DFT results

compound	case	functional	remark	oxygen-17 quadrupolar coupling C_Q [MHz]
amorphous InGaZnO4 of low density (5.24 g/cm³)	O atom (bonded to 1 In and 2 Zn at 1.90 to 2.01 Å), defect-free, quenched sample 6	HSE06 on r2SCAN geometries	such values missed their lab check; a learned potential made the glass	6.00